1. Mg5Pd6Si in Cmmm, (132)-oriented surface: DFT-r2SCAN WF 4.2 eV
2. γ′-Fe3PtN, (110)-oriented surface: DFT-r2SCAN WF 3.8 eV
3. TiZnGa2 in P4/mmm, (112) surface: DFT-r2SCAN WF 4.5 eV
4. Mo5N3 in P63/mmc, (10-14)-oriented surface: DFT-r2SCAN WF 4.5 eV
5. Ti2CuAuSi2 in P-4m2, (111)-oriented surface: DFT-r2SCAN WF 4.8 eV
6. Au3Al8 in Cmmm, (021) surface: DFT-r2SCAN WF 4.4 eV
7. TlBi2 in P6/mmm, (20-21)-oriented surface: r²SCAN+rVV10 WF 3.8 eV
8. FeRuIrGe in P4/nmm, (100) surface: DFT-r2SCAN WF 4.8 eV
9. TiFeRuSi in F-43m, (110)-oriented surface, non-spin-polarized: DFT-r2SCAN WF 4.4 eV
10. TaIr4Si in P21/m, (203)-oriented surface: DFT-r2SCAN WF 5.2 eV
11. ZrTiSi in I4/mmm, (001)-oriented surface: DFT-PBEsol WF 3.3 eV
12. Ti2CoAl3 in R-3m, (11-20) surface: DFT-r2SCAN WF 4.3 eV